DFT-r2SCAN predicts that DyNiC2 in Amm2 has a wavelength (dip in reflectance) of 430 nm and a reflectance (dip in reflectance) of 32 %.
r²SCAN+rVV10 predicts that C18H16N2O6 in P-1 has an electron mass (at 19° from the normal to the bc plane) of 4.1 m_e and an electron mass (at 17° from b) of 8.7 m_e.